DFT results

Q: What does DD-r²SCAN give for an interstitial Ru atom in baddeleyite-type hafnium(IV) oxide (net spin 0 μB at charge 0 and 1 μB at charge -1, in a metastable form at charge -1) (remark: one charge is never the lowest (negative U); such barriers missed their lab check, and real ones can be far lower)?
A: The Marcus capture barrier (electron capture at charge 0) is 0.00 eV.